Computed values

Pb on Si's site in α-quartz SiO2 (space group P3221) (charge +1, spin 1/2, about C1 symmetry, nucleus: Pb with 4 O at 1.97 to 2.21 Å, part of the defect, 2.21 Å from the atom with the most spin) was studied in r2SCAN on HSE06 geometries (remark: HSE06, which gave the structure, may spread the hole too far; the isotropic part lacks core polarization), where its isotropic ²⁰⁷Pb hyperfine coupling a equals -107 MHz and its axial ²⁰⁷Pb hyperfine coupling b (A∥ = a + 2b) equals -13.2 MHz.